Relaxed structures from a DFT study of these cases, among others:
- the reaction Zr(NMe2)2* + F* + HNMe2(g) → Zr(NMe2)3* + HF(g) at the added Zr atom (originally bonded to 6 F) on β-ZrF4(100) with one added ZrF4 unit
- the reaction Zr(NMe2)3* + F* → ZrF(NMe2)3(g) at the added Zr atom (originally bonded to 6 F) on β-ZrF4(100) with one added ZrF4 unit
- the reaction Zr* + 4 F* → ZrF4(g) at the added Zr atom (originally bonded to 6 F) on β-ZrF4(100) with one added ZrF4 unit
- the reaction Zr* + 4 F* + 3 HNMe2(g) → ZrF(NMe2)3(g) + 3 HF(g) at the added Zr atom (originally bonded to 6 F) on β-ZrF4(100) with one added ZrF4 unit
- the etch reaction ZrF4(s) + 3 HNMe2(g) → ZrF(NMe2)3(g) + 3 HF(g) of bulk ZrF4 (C2/c)
- the reaction Zr(NMe2)2* + F* + Ga(NMe2)3(g) → Zr(NMe2)3* + GaF(NMe2)2(g) at the added Zr atom (originally bonded to 6 F) on β-ZrF4(100) with one added ZrF4 unit
- the reaction Zr* + 4 F* + 3 Ga(NMe2)3(g) → ZrF(NMe2)3(g) + 3 GaF(NMe2)2(g) at the added Zr atom (originally bonded to 6 F) on β-ZrF4(100) with one added ZrF4 unit
- the added Zr atom (originally bonded to 6 F) carrying 2 NMe2 (the surface has 2 F fewer) on β-ZrF4(100) with one added ZrF4 unit

They can include metastable forms and reference structures, such as a clean host or a free molecule. Learned potentials proposed many of the starting structures, and made any amorphous part.

A slab (C6F129H18N3Zr33), relaxed in r2SCAN+rVV10 with the first 54 atoms held:
189
Lattice="12.5928 0 0 3.1541 12.1914 0 0 0 35" pbc="T T F"
F 8.293 0.229 6.013
F 3.203 1.425 6
F 3.574 6.325 6.014
F 11.076 7.521 6
F 10.513 4.226 6.604
F 6.764 6.041 6.618
F 5.794 10.322 6.604
F 14.638 12.137 6.617
F 1.495 4.386 6.896
F 9.369 10.482 6.896
F 5.878 0.895 7.079
F 13.751 6.991 7.079
F 4.005 3.724 7.285
F 11.879 9.819 7.285
Zr 4.113 1.719 7.613
Zr 2.83 5.574 7.57
Zr 11.987 7.815 7.613
Zr 10.704 11.67 7.57
F 10.845 2.102 8.087
F 6.126 8.197 8.088
F 8.74 5.354 8.188
F 4.021 11.45 8.188
F 11.486 5.972 8.32
F 6.767 12.068 8.32
F 4.787 5.819 8.4
F 12.66 11.915 8.4
Zr 11.532 0.152 8.48
Zr 10.416 4.125 8.471
Zr 6.812 6.248 8.48
Zr 5.697 10.221 8.471
F 7.436 0.999 9.049
F 2.662 2.151 9
F 2.717 7.094 9.049
F 10.536 8.247 9.001
F 0.376 1.393 9.327
F 5.309 2.244 9.284
F 8.855 3.015 9.265
F 12.305 3.808 9.312
F 6.688 4.335 9.289
F 8.249 7.488 9.327
F 13.182 8.34 9.285
F 4.135 9.111 9.265
F 7.586 9.904 9.312
F 14.561 10.431 9.289
F 2.225 4.56 9.396
F 10.1 10.656 9.396
F 10.72 0.757 10.428
Zr 7.088 2.545 10.386
Zr 1.327 2.974 10.4
F 10.132 5.055 10.414
F 6.001 6.853 10.428
Zr 2.369 8.641 10.386
Zr 9.201 9.069 10.4
F 5.413 11.15 10.414
F 1.853 1.184 11.446
F 14.073 7.038 11.421
F 6.203 0.967 11.458
F 8.637 1.631 11.481
F 3.084 3.366 11.491
F 5.598 3.498 11.517
F 8.026 4.046 11.462
F 13.394 4.643 11.543
F 9.705 7.297 11.452
F 3.917 7.74 11.509
F 7.552 8.558 11.546
F 10.969 9.434 11.495
F 3.311 10.143 11.483
F 12.312 2.44 11.581
F 13.499 9.558 11.563
F 8.677 10.737 11.552
F 10.311 3.474 12.325
Zr 9.384 5.39 12.337
F 7.49 6.184 12.348
Zr 4.672 11.487 12.344
F 12.22 0.086 12.38
Zr 10.602 1.46 12.368
Zr 5.895 7.562 12.365
F 5.57 9.586 12.383
F 12.971 11.769 12.747
F 5.076 5.709 12.783
F 11.386 5.681 12.779
F 6.672 11.773 12.795
Zr 13.399 5.991 13.144
F 10.575 11.287 13.107
F 4.598 1.789 13.161
Zr 4.317 3.814 13.16
F 2.688 5.186 13.196
F 12.463 7.882 13.153
Zr 12.154 9.911 13.173
Zr 8.688 12.086 13.183
F 2.196 7.421 13.876
F 1.515 0.646 13.967
F 6.883 1.248 14.009
F 9.295 1.788 13.96
F 2.633 2.839 13.981
F 6.268 3.645 13.961
F 13.054 4.048 14.027
F 8.71 4.318 13.981
F 9.366 6.753 13.975
F 4.624 7.937 14.037
F 7.109 7.962 14.037
F 11.807 1.851 14.09
F 10.534 8.952 14.086
F 14.084 9.768 14.074
F 8.393 10.176 14.066
F 3.959 10.413 14.096
F 4.849 0.227 15.146
Zr 0.991 2.327 15.102
Zr 7.83 2.775 15.13
F 4.216 4.481 15.129
F 12.789 6.293 15.09
Zr 3.068 8.807 15.093
F 12.011 10.734 15.112
Zr 8.824 8.379 15.181
F 9.611 3.092 16.145
F 3.46 6.95 16.073
F 0.294 0.662 16.222
F 8.152 0.951 16.197
F 2.662 1.519 16.2
F 6.04 2.325 16.218
F 1.897 3.911 16.21
F 7.455 4.411 16.229
F 10.503 7.544 16.221
F 13.945 8.298 16.215
F 8.041 6.86 16.321
F 7.285 9.218 16.295
F 9.698 9.964 16.332
F 15.172 10.386 16.41
F 12.188 3.03 16.466
F 4.662 9.1 16.512
Zr 3.367 5.129 17.036
Zr 12.367 7.203 17.05
Zr 11.171 11.243 17.025
Zr 4.534 1.219 17.053
F 13.236 11.903 17.131
F 11.49 5.358 17.181
F 5.372 5.654 17.22
F 6.689 11.55 17.197
F 11.981 9.323 17.333
F 14.091 6.054 17.399
F 9.338 12.185 17.439
F 4.053 3.214 17.475
Zr 15.112 11.867 17.821
Zr 6.045 9.773 17.916
Zr 10.749 3.458 17.957
Zr 7.326 5.675 18.058
F 9.226 4.84 18.155
F 4.408 11.132 18.206
F 6.243 7.699 18.315
F 11.904 1.552 18.484
F 9.449 2.236 18.644
F 6.782 3.909 18.613
F 8.651 7.212 18.802
F 7.867 9.74 18.821
F 4.294 1.097 18.929
F 3.389 5.336 18.919
F 12.301 7.263 18.928
F 11.378 11.382 18.887
F 14.592 11.003 19.424
F 11.589 4.029 19.555
H 10.262 8.91 19.62
H 4.181 8.072 19.659
N 5.665 9.546 20.023
N 7.112 5.939 20.271
H 5 6.022 20.345
C 4.378 8.907 20.339
H 3.554 9.62 20.264
Zr 7.503 8.146 20.394
H 6.766 11.287 20.531
H 5.681 4.421 20.634
H 9.177 5.562 20.632
C 10.386 9.029 20.697
H 5.007 11.453 20.701
H 8.12 4.141 20.799
C 5.825 5.49 20.817
C 5.852 10.766 20.825
H 10.697 10.061 20.888
C 8.199 5.221 20.973
H 11.198 8.361 21.008
H 4.397 8.504 21.356
N 9.153 8.715 21.404
H 5.785 5.683 21.892
H 5.924 10.507 21.887
H 8.125 5.402 22.05
F 6.58 7.977 22.09
C 9.312 8.896 22.836
H 9.593 9.932 23.07
H 10.111 8.248 23.22
H 8.388 8.657 23.359

A slab (C6F129H18N3Zr33), relaxed in r2SCAN+rVV10 with the first 54 atoms held:
189
Lattice="12.5928 0 0 3.1541 12.1914 0 0 0 35" pbc="T T F"
F 8.293 0.229 6.013
F 3.203 1.425 6
F 3.574 6.325 6.014
F 11.076 7.521 6
F 10.513 4.226 6.604
F 6.764 6.041 6.618
F 5.794 10.322 6.604
F 14.638 12.137 6.617
F 1.495 4.386 6.896
F 9.369 10.482 6.896
F 5.878 0.895 7.079
F 13.751 6.991 7.079
F 4.005 3.724 7.285
F 11.879 9.819 7.285
Zr 4.113 1.719 7.613
Zr 2.83 5.574 7.57
Zr 11.987 7.815 7.613
Zr 10.704 11.67 7.57
F 10.845 2.102 8.087
F 6.126 8.197 8.088
F 8.74 5.354 8.188
F 4.021 11.45 8.188
F 11.486 5.972 8.32
F 6.767 12.068 8.32
F 4.787 5.819 8.4
F 12.66 11.915 8.4
Zr 11.532 0.152 8.48
Zr 10.416 4.125 8.471
Zr 6.812 6.248 8.48
Zr 5.697 10.221 8.471
F 7.436 0.999 9.049
F 2.662 2.151 9
F 2.717 7.094 9.049
F 10.536 8.247 9.001
F 0.376 1.393 9.327
F 5.309 2.244 9.284
F 8.855 3.015 9.265
F 12.305 3.808 9.312
F 6.688 4.335 9.289
F 8.249 7.488 9.327
F 13.182 8.34 9.285
F 4.135 9.111 9.265
F 7.586 9.904 9.312
F 14.561 10.431 9.289
F 2.225 4.56 9.396
F 10.1 10.656 9.396
F 10.72 0.757 10.428
Zr 7.088 2.545 10.386
Zr 1.327 2.974 10.4
F 10.132 5.055 10.414
F 6.001 6.853 10.428
Zr 2.369 8.641 10.386
Zr 9.201 9.069 10.4
F 5.413 11.15 10.414
F 14.073 7.049 11.434
F 6.196 0.968 11.452
F 1.84 1.188 11.451
F 8.639 1.632 11.48
F 3.101 3.346 11.47
F 5.62 3.485 11.548
F 8.034 4.041 11.464
F 13.389 4.638 11.542
F 9.708 7.296 11.45
F 3.918 7.738 11.509
F 10.969 9.443 11.494
F 3.311 10.143 11.477
F 8.68 10.747 11.538
F 12.294 2.449 11.574
F 7.558 8.559 11.555
F 13.496 9.57 11.552
Zr 9.383 5.39 12.338
F 7.495 6.184 12.334
Zr 4.667 11.486 12.348
F 12.215 0.09 12.37
Zr 10.605 1.465 12.366
F 10.304 3.486 12.369
Zr 5.892 7.559 12.367
F 5.574 9.583 12.386
F 5.086 5.7 12.783
F 11.388 5.694 12.766
F 6.671 11.781 12.789
F 12.975 11.778 12.752
F 2.685 5.183 13.122
F 10.577 11.294 13.126
F 4.592 1.789 13.186
Zr 4.295 3.811 13.158
Zr 13.397 5.987 13.153
F 12.482 7.888 13.168
Zr 12.172 9.918 13.17
Zr 8.688 12.088 13.167
F 2.205 7.372 13.933
F 1.494 0.638 13.973
F 6.888 1.275 13.982
F 9.288 1.789 13.957
F 2.595 2.839 13.961
F 6.228 3.666 14.047
F 13.047 4.057 14.043
F 8.649 4.335 14.005
F 9.378 6.749 13.966
F 4.618 7.923 14.032
F 7.111 7.928 14.046
F 10.534 8.955 14.036
F 8.378 10.153 14.01
F 11.8 1.847 14.096
F 14.101 9.747 14.055
F 3.944 10.412 14.071
F 4.896 0.183 15.136
Zr 0.973 2.319 15.124
Zr 7.827 2.752 15.126
F 4.116 4.511 15.092
F 12.775 6.285 15.099
Zr 8.853 8.41 15.128
Zr 3.081 8.81 15.11
F 12.039 10.71 15.115
F 9.618 3.109 16.105
F 8.18 0.931 16.184
F 2.682 1.482 16.153
F 6.054 2.287 16.241
F 3.497 6.995 16.163
F 10.53 7.586 16.185
F 13.952 8.289 16.221
F 0.308 0.672 16.27
F 1.875 3.873 16.251
F 8.147 6.864 16.32
F 7.329 9.223 16.257
F 9.721 9.998 16.272
F 7.469 4.306 16.421
F 4.705 9.217 16.405
F 15.149 10.397 16.408
F 12.157 3.032 16.487
Zr 4.522 1.177 17.044
Zr 3.354 5.121 17.043
F 5.392 5.484 17.047
Zr 12.371 7.206 17.051
Zr 11.192 11.229 17.051
F 11.438 5.379 17.176
F 6.73 11.498 17.204
F 13.23 11.859 17.239
F 11.989 9.311 17.329
F 4.046 3.191 17.443
F 14.081 6.034 17.42
F 9.358 12.186 17.46
Zr 7.263 5.785 17.948
F 6.11 7.618 17.94
Zr 6.096 9.683 17.913
Zr 15.155 11.823 17.878
Zr 10.686 3.492 17.954
F 9.17 4.924 18.19
F 4.459 11.094 18.206
F 11.766 1.517 18.483
F 9.314 2.329 18.606
F 7.932 9.635 18.781
F 4.252 1.107 18.911
F 3.526 5.388 18.9
F 12.271 7.268 18.926
F 11.288 11.257 18.93
F 6.608 4.615 19.276
F 8.108 7.024 19.256
F 14.665 10.896 19.443
F 11.597 4.01 19.528
F 5.658 9.375 19.774
H 9.252 11.397 20.426
H 5.236 7.178 20.645
H 11.055 6.488 20.817
Zr 8.016 8.716 20.864
H 4.907 0.334 21.077
H 11.937 8.791 21.079
H 9.364 6.173 21.231
N 9.928 8.209 21.326
C 8.675 11.651 21.321
C 10.232 6.792 21.472
H 5.662 5.775 21.636
C 5.572 6.87 21.637
H 10.839 10.088 21.563
C 11.062 9.03 21.696
N 7.855 10.536 21.755
N 6.829 7.501 21.983
H 9.391 11.951 22.099
H 4.779 7.139 22.348
H 10.526 6.561 22.507
H 6.318 11.725 22.579
H 11.343 8.869 22.747
C 6.996 10.907 22.86
H 6.391 10.056 23.175
H 7.451 5.973 23.315
C 7.312 7.063 23.281
H 8.268 7.535 23.521
H 7.583 11.254 23.723
H 6.601 7.332 24.075

A slab (C6F129H18N3Zr33), relaxed in r2SCAN+rVV10 with the first 54 atoms held:
189
Lattice="12.5928 0 0 3.1541 12.1914 0 0 0 35" pbc="T T F"
F 8.293 0.229 6.013
F 3.203 1.425 6
F 3.574 6.325 6.014
F 11.076 7.521 6
F 10.513 4.226 6.604
F 6.764 6.041 6.618
F 5.794 10.322 6.604
F 14.638 12.137 6.617
F 1.495 4.386 6.896
F 9.369 10.482 6.896
F 5.878 0.895 7.079
F 13.751 6.991 7.079
F 4.005 3.724 7.285
F 11.879 9.819 7.285
Zr 4.113 1.719 7.613
Zr 2.83 5.574 7.57
Zr 11.987 7.815 7.613
Zr 10.704 11.67 7.57
F 10.845 2.102 8.087
F 6.126 8.197 8.088
F 8.74 5.354 8.188
F 4.021 11.45 8.188
F 11.486 5.972 8.32
F 6.767 12.068 8.32
F 4.787 5.819 8.4
F 12.66 11.915 8.4
Zr 11.532 0.152 8.48
Zr 10.416 4.125 8.471
Zr 6.812 6.248 8.48
Zr 5.697 10.221 8.471
F 7.436 0.999 9.049
F 2.662 2.151 9
F 2.717 7.094 9.049
F 10.536 8.247 9.001
F 0.376 1.393 9.327
F 5.309 2.244 9.284
F 8.855 3.015 9.265
F 12.305 3.808 9.312
F 6.688 4.335 9.289
F 8.249 7.488 9.327
F 13.182 8.34 9.285
F 4.135 9.111 9.265
F 7.586 9.904 9.312
F 14.561 10.431 9.289
F 2.225 4.56 9.396
F 10.1 10.656 9.396
F 10.72 0.757 10.428
Zr 7.088 2.545 10.386
Zr 1.327 2.974 10.4
F 10.132 5.055 10.414
F 6.001 6.853 10.428
Zr 2.369 8.641 10.386
Zr 9.201 9.069 10.4
F 5.413 11.15 10.414
F 14.076 7.049 11.435
F 9.707 7.294 11.447
F 6.201 0.966 11.452
F 1.838 1.187 11.45
F 8.64 1.634 11.48
F 3.098 3.342 11.475
F 5.619 3.486 11.546
F 8.032 4.043 11.464
F 13.388 4.64 11.539
F 3.918 7.739 11.508
F 10.967 9.44 11.498
F 3.31 10.144 11.477
F 8.678 10.746 11.539
F 12.292 2.451 11.572
F 7.558 8.559 11.555
F 13.495 9.57 11.552
Zr 9.383 5.391 12.339
F 7.494 6.186 12.34
Zr 4.667 11.486 12.348
F 12.215 0.09 12.374
Zr 10.605 1.465 12.366
F 10.302 3.487 12.37
Zr 5.892 7.559 12.367
F 5.573 9.583 12.386
F 12.974 11.778 12.75
F 5.085 5.7 12.779
F 11.389 5.693 12.764
F 6.67 11.779 12.787
F 2.684 5.178 13.12
F 10.575 11.291 13.125
F 4.596 1.788 13.176
Zr 4.298 3.811 13.16
Zr 13.397 5.986 13.152
F 12.484 7.888 13.167
Zr 12.173 9.918 13.173
Zr 8.688 12.087 13.168
F 2.205 7.364 13.94
F 1.497 0.641 13.97
F 6.888 1.269 13.987
F 9.287 1.79 13.957
F 2.612 2.834 13.982
F 6.23 3.662 14.046
F 13.056 4.053 14.039
F 8.647 4.338 14.009
F 9.383 6.754 13.96
F 4.616 7.92 14.03
F 7.109 7.939 14.048
F 10.543 8.954 14.05
F 8.38 10.153 14.017
F 11.8 1.857 14.09
F 14.105 9.746 14.054
F 3.945 10.413 14.073
F 4.879 0.188 15.13
Zr 0.973 2.317 15.125
Zr 7.828 2.751 15.128
F 4.124 4.527 15.091
F 12.759 6.279 15.098
Zr 8.853 8.408 15.133
Zr 3.081 8.808 15.111
F 12.044 10.721 15.113
F 9.62 3.119 16.103
F 0.267 0.671 16.24
F 8.188 0.937 16.189
F 2.656 1.465 16.184
F 6.049 2.28 16.232
F 1.879 3.873 16.247
F 3.501 7.002 16.174
F 10.515 7.579 16.202
F 13.946 8.283 16.209
F 8.134 6.836 16.287
F 7.352 9.207 16.294
F 9.725 10.001 16.273
F 7.455 4.293 16.436
F 4.716 9.213 16.397
F 15.151 10.381 16.423
F 12.162 3.041 16.487
Zr 4.52 1.175 17.045
Zr 3.354 5.121 17.044
Zr 12.369 7.206 17.049
F 5.39 5.486 17.064
Zr 11.193 11.231 17.053
F 11.437 5.381 17.202
F 6.762 11.489 17.221
F 11.989 9.311 17.315
F 13.23 11.855 17.251
F 6.208 0 17.45
F 4.046 3.188 17.43
F 14.079 6.032 17.411
Zr 7.272 5.789 17.943
Zr 6.08 9.685 17.924
Zr 15.159 11.829 17.875
Zr 10.69 3.479 17.957
F 6.136 7.61 17.967
F 9.16 4.887 18.196
F 4.477 11.155 18.162
F 11.792 1.526 18.485
F 9.329 2.29 18.589
F 4.285 1.122 18.918
F 3.505 5.361 18.906
F 12.304 7.293 18.924
F 7.836 9.625 18.896
F 11.272 11.242 18.932
F 8.222 7.043 19.179
F 6.61 4.685 19.324
F 14.705 10.905 19.453
F 11.561 4.007 19.551
F 5.473 9.356 19.726
H 9.642 6.041 20.787
H 9.115 11.104 20.755
H 11.251 6.749 20.899
Zr 7.823 8.485 20.942
H 4.595 0.008 20.993
H 4.632 6.416 21.309
C 10.278 6.685 21.395
H 4.744 8.177 21.452
C 8.335 11.402 21.465
N 9.692 8.005 21.574
N 6.555 7.144 21.806
H 11.542 9.003 21.773
N 7.501 10.274 21.837
H 6.562 5.032 21.918
C 5.104 7.237 21.865
H 5.761 11.415 22.211
C 10.601 8.858 22.32
H 8.84 11.834 22.341
H 8.079 5.81 22.403
C 6.995 5.903 22.427
H 10.431 6.191 22.365
H 10.157 9.833 22.509
C 6.407 10.67 22.697
H 4.759 7.17 22.906
H 5.796 9.806 22.962
H 10.85 8.407 23.291
H 6.68 5.866 23.478
H 6.779 11.118 23.629

A slab (C6F129H18N3Zr33), relaxed in r2SCAN+rVV10 with the first 54 atoms held:
189
Lattice="12.5928 0 0 3.1541 12.1914 0 0 0 35" pbc="T T F"
F 8.293 0.229 6.013
F 3.203 1.425 6
F 3.574 6.325 6.014
F 11.076 7.521 6
F 10.513 4.226 6.604
F 6.764 6.041 6.618
F 5.794 10.322 6.604
F 14.638 12.137 6.617
F 1.495 4.386 6.896
F 9.369 10.482 6.896
F 5.878 0.895 7.079
F 13.751 6.991 7.079
F 4.005 3.724 7.285
F 11.879 9.819 7.285
Zr 4.113 1.719 7.613
Zr 2.83 5.574 7.57
Zr 11.987 7.815 7.613
Zr 10.704 11.67 7.57
F 10.845 2.102 8.087
F 6.126 8.197 8.088
F 8.74 5.354 8.188
F 4.021 11.45 8.188
F 11.486 5.972 8.32
F 6.767 12.068 8.32
F 4.787 5.819 8.4
F 12.66 11.915 8.4
Zr 11.532 0.152 8.48
Zr 10.416 4.125 8.471
Zr 6.812 6.248 8.48
Zr 5.697 10.221 8.471
F 7.436 0.999 9.049
F 2.662 2.151 9
F 2.717 7.094 9.049
F 10.536 8.247 9.001
F 0.376 1.393 9.327
F 5.309 2.244 9.284
F 8.855 3.015 9.265
F 12.305 3.808 9.312
F 6.688 4.335 9.289
F 8.249 7.488 9.327
F 13.182 8.34 9.285
F 4.135 9.111 9.265
F 7.586 9.904 9.312
F 14.561 10.431 9.289
F 2.225 4.56 9.396
F 10.1 10.656 9.396
F 10.72 0.757 10.428
Zr 7.088 2.545 10.386
Zr 1.327 2.974 10.4
F 10.132 5.055 10.414
F 6.001 6.853 10.428
Zr 2.369 8.641 10.386
Zr 9.201 9.069 10.4
F 5.413 11.15 10.414
F 1.841 1.188 11.45
F 14.067 7.052 11.435
F 6.199 0.966 11.452
F 8.64 1.634 11.48
F 3.098 3.345 11.473
F 5.62 3.487 11.548
F 8.034 4.044 11.46
F 13.384 4.64 11.538
F 9.709 7.297 11.455
F 3.917 7.737 11.508
F 10.976 9.446 11.482
F 3.311 10.142 11.477
F 8.683 10.742 11.544
F 12.297 2.447 11.577
F 7.559 8.558 11.559
F 13.495 9.568 11.552
Zr 9.383 5.389 12.338
F 7.493 6.185 12.337
Zr 4.668 11.487 12.347
F 12.217 0.089 12.369
Zr 10.607 1.464 12.368
F 10.308 3.486 12.365
Zr 5.891 7.559 12.367
F 5.574 9.582 12.385
F 5.085 5.7 12.78
F 11.386 5.696 12.775
F 6.671 11.78 12.785
F 12.975 11.776 12.753
F 2.683 5.18 13.117
F 10.578 11.3 13.128
F 4.589 1.788 13.172
Zr 4.296 3.812 13.159
Zr 13.398 5.983 13.153
F 12.481 7.888 13.188
Zr 12.168 9.916 13.163
Zr 8.687 12.091 13.17
F 2.211 7.374 13.922
F 1.499 0.641 13.974
F 6.88 1.278 13.987
F 9.286 1.788 13.954
F 2.607 2.839 13.977
F 13.049 4.041 14.033
F 8.65 4.325 13.993
F 9.365 6.737 13.976
F 4.618 7.924 14.03
F 10.503 8.955 13.992
F 14.106 9.753 14.045
F 8.37 10.169 14.024
F 11.8 1.837 14.102
F 6.222 3.662 14.051
F 7.11 7.93 14.056
F 3.945 10.416 14.066
F 4.879 0.202 15.138
Zr 0.977 2.316 15.131
Zr 7.831 2.753 15.128
F 4.112 4.529 15.089
F 12.811 6.264 15.105
Zr 8.856 8.413 15.125
Zr 3.073 8.814 15.099
F 12.033 10.674 15.115
F 9.622 3.103 16.105
F 10.57 7.591 16.133
F 8.185 0.923 16.172
F 2.68 1.49 16.175
F 1.867 3.891 16.25
F 3.491 7.011 16.17
F 13.937 8.294 16.206
F 0.321 0.661 16.28
F 6.071 2.3 16.261
F 7.331 9.259 16.256
F 9.734 9.973 16.278
F 7.49 4.34 16.38
F 8.182 6.902 16.373
F 4.714 9.234 16.376
F 15.153 10.387 16.414
F 12.161 3.017 16.492
Zr 3.354 5.129 17.041
F 5.393 5.485 17.032
Zr 4.535 1.189 17.054
F 11.441 5.368 17.131
Zr 12.372 7.199 17.052
Zr 11.199 11.226 17.051
F 13.24 11.859 17.203
F 6.718 11.521 17.26
F 4.039 3.2 17.439
F 14.086 6.05 17.449
F 11.992 9.308 17.367
F 9.359 12.165 17.422
F 6.107 7.621 17.889
Zr 6.085 9.676 17.893
Zr 15.148 11.821 17.879
Zr 10.687 3.507 17.951
Zr 7.256 5.77 17.954
F 9.186 4.965 18.181
F 4.446 11.061 18.231
F 11.751 1.511 18.485
F 9.306 2.364 18.613
F 7.89 9.63 18.814
F 4.367 1.144 18.929
F 3.549 5.401 18.897
F 12.181 7.218 18.922
F 11.316 11.321 18.92
F 6.629 4.455 19.152
F 7.963 6.963 19.375
F 14.639 10.897 19.439
F 11.627 4.023 19.507
F 5.646 9.305 19.773
H 5.537 6.701 20.454
H 6.479 11.523 20.551
H 11.545 8.893 20.676
Zr 7.787 8.743 20.918
H 10.858 6.532 21.101
H 10.434 10.193 21.137
H 4.415 0.385 21.445
C 10.786 9.196 21.407
C 5.681 6.554 21.529
N 9.681 8.253 21.452
C 6.947 11.677 21.526
H 5.902 5.491 21.692
C 10.126 6.921 21.821
H 9.28 6.234 21.857
N 7.729 10.525 21.93
H 4.714 6.774 22.002
N 6.727 7.413 22.041
H 6.141 11.889 22.245
H 11.282 9.265 22.386
H 10.609 6.927 22.809
H 9.034 11.671 23.133
C 8.389 10.783 23.195
C 6.839 7.331 23.481
H 9.01 9.935 23.485
H 7.056 6.303 23.804
H 7.649 7.969 23.842
H 5.912 7.646 23.981
H 7.659 10.965 23.997

A slab (C6F129H18N3Zr33), relaxed in r2SCAN+rVV10 with the first 54 atoms held:
189
Lattice="12.5928 0 0 3.1541 12.1914 0 0 0 35" pbc="T T F"
F 8.293 0.229 6.013
F 3.203 1.425 6
F 3.574 6.325 6.014
F 11.076 7.521 6
F 10.513 4.226 6.604
F 6.764 6.041 6.618
F 5.794 10.322 6.604
F 14.638 12.137 6.617
F 1.495 4.386 6.896
F 9.369 10.482 6.896
F 5.878 0.895 7.079
F 13.751 6.991 7.079
F 4.005 3.724 7.285
F 11.879 9.819 7.285
Zr 4.113 1.719 7.613
Zr 2.83 5.574 7.57
Zr 11.987 7.815 7.613
Zr 10.704 11.67 7.57
F 10.845 2.102 8.087
F 6.126 8.197 8.088
F 8.74 5.354 8.188
F 4.021 11.45 8.188
F 11.486 5.972 8.32
F 6.767 12.068 8.32
F 4.787 5.819 8.4
F 12.66 11.915 8.4
Zr 11.532 0.152 8.48
Zr 10.416 4.125 8.471
Zr 6.812 6.248 8.48
Zr 5.697 10.221 8.471
F 7.436 0.999 9.049
F 2.662 2.151 9
F 2.717 7.094 9.049
F 10.536 8.247 9.001
F 0.376 1.393 9.327
F 5.309 2.244 9.284
F 8.855 3.015 9.265
F 12.305 3.808 9.312
F 6.688 4.335 9.289
F 8.249 7.488 9.327
F 13.182 8.34 9.285
F 4.135 9.111 9.265
F 7.586 9.904 9.312
F 14.561 10.431 9.289
F 2.225 4.56 9.396
F 10.1 10.656 9.396
F 10.72 0.757 10.428
Zr 7.088 2.545 10.386
Zr 1.327 2.974 10.4
F 10.132 5.055 10.414
F 6.001 6.853 10.428
Zr 2.369 8.641 10.386
Zr 9.201 9.069 10.4
F 5.413 11.15 10.414
F 1.847 1.19 11.442
F 14.08 7.041 11.435
F 6.212 0.973 11.47
F 8.639 1.634 11.49
F 3.09 3.366 11.488
F 5.598 3.504 11.511
F 8.025 4.045 11.469
F 9.706 7.292 11.46
F 3.918 7.742 11.503
F 10.977 9.426 11.473
F 3.308 10.152 11.475
F 8.67 10.736 11.547
F 12.301 2.444 11.565
F 13.405 4.64 11.561
F 7.559 8.551 11.553
F 13.503 9.563 11.561
F 10.304 3.475 12.327
Zr 9.386 5.39 12.343
Zr 4.67 11.486 12.336
F 12.219 0.094 12.395
Zr 10.602 1.461 12.367
F 7.493 6.182 12.357
Zr 5.894 7.564 12.371
F 5.577 9.587 12.371
F 5.088 5.704 12.783
F 11.391 5.677 12.79
F 6.673 11.782 12.77
F 12.967 11.775 12.753
Zr 4.319 3.814 13.149
F 10.569 11.281 13.07
F 4.622 1.793 13.164
F 2.699 5.195 13.198
Zr 13.407 6 13.162
F 12.46 7.882 13.15
Zr 12.149 9.908 13.16
Zr 8.679 12.074 13.188
F 2.171 7.425 13.929
F 1.53 0.648 13.951
F 9.3 1.791 13.983
F 2.645 2.829 13.968
F 6.292 3.624 13.951
F 8.722 4.303 14.007
F 9.36 6.727 13.994
F 4.606 7.94 14.016
F 7.109 7.958 14.048
F 10.5 8.931 14.035
F 6.89 1.199 14.062
F 11.812 1.923 14.059
F 13.072 4.077 14.059
F 14.079 9.779 14.084
F 8.386 10.182 14.074
F 3.974 10.422 14.074
F 4.79 0.227 15.134
Zr 1.008 2.308 15.09
Zr 7.817 2.758 15.121
F 4.241 4.482 15.114
F 12.754 6.324 15.116
Zr 3.084 8.852 15.124
F 11.958 10.692 15.083
Zr 8.83 8.373 15.187
F 12.743 0.695 16.097
F 3.432 6.954 16.08
F 2.621 1.487 16.22
F 6.031 2.318 16.206
F 9.604 3.09 16.214
F 1.927 3.915 16.166
F 10.53 7.537 16.206
F 8.208 0.988 16.257
F 7.478 4.386 16.268
F 13.951 8.358 16.265
F 7.315 9.222 16.301
F 9.732 9.938 16.323
F 8.064 6.842 16.353
F 2.708 10.407 16.421
F 12.28 3.068 16.542
F 4.75 9.014 16.457
Zr 3.36 5.13 17.012
Zr 12.391 7.264 17.047
Zr 11.21 11.242 17.028
Zr 4.523 1.209 17.058
F 13.248 11.645 17.052
F 11.431 5.38 17.195
F 5.37 5.658 17.185
F 6.691 11.55 17.282
F 14.057 6.036 17.376
F 11.946 9.295 17.419
F 9.345 12.176 17.359
F 4.037 3.21 17.451
Zr 10.811 3.559 17.865
Zr 6.045 9.737 17.921
Zr 15.153 11.99 17.882
Zr 7.277 5.643 18.077
F 10.684 1.559 18.171
F 4.377 10.918 18.191
F 9.136 4.57 18.329
F 6.258 7.647 18.345
F 6.674 3.887 18.62
F 0.514 1.153 18.69
F 8.68 7.069 18.821
F 7.901 9.647 18.805
F 4.43 1.132 18.943
F 3.38 5.354 18.892
F 12.277 7.175 18.925
F 11.361 11.488 18.889
F 14.535 11.045 19.411
F 11.524 3.794 19.593
H 10.257 8.906 19.56
H 4.186 8.101 19.744
N 5.729 9.525 20.047
N 7.066 5.902 20.288
H 4.956 6.057 20.311
H 3.625 9.69 20.302
Zr 7.529 8.107 20.397
C 4.422 8.948 20.397
H 6.894 11.246 20.483
C 10.406 9.027 20.634
H 5.141 11.499 20.595
H 5.575 4.442 20.652
H 9.105 5.471 20.715
C 5.752 5.509 20.813
H 10.693 10.068 20.817
C 5.95 10.784 20.782
H 7.994 4.093 20.903
H 11.245 8.383 20.922
C 8.107 5.175 21.04
H 4.437 8.576 21.426
N 9.202 8.678 21.372
H 5.695 5.729 21.883
H 5.989 10.584 21.858
H 8.011 5.394 22.109
F 6.646 7.952 22.113
C 9.4 8.839 22.801
H 9.677 9.874 23.042
H 10.215 8.194 23.154
H 8.493 8.584 23.345
